According to r²SCAN, beryllium silicon nitride (BeSiN2) in P4_12_12 has a m*_DOS,e of 0.80 m₀, a m*_DOS,h of 1.53 m₀, a smallest splitting between the lowest and next conduction bands near the conduction band minimum of 0.13 eV, a minimum directional electron effective mass of 0.45 m₀, an electron effective mass in the heaviest direction of 0.64 m₀ and a splitting between the spin-up and spin-down conduction band minima of 0.00 eV. At the r2SCAN+rVV10 level, Cs2AgI3 in Pnma shows a m*_DOS,e of 0.37 m₀, a m*_DOS,h of 2.37 m₀, a smallest splitting between the lowest and next conduction bands near the conduction band minimum of 0.36 eV, a minimum directional electron effective mass of 0.27 m₀, an electron effective mass in the heaviest direction of 0.46 m₀ and a splitting between the spin-up and spin-down conduction band minima of 0.00 eV.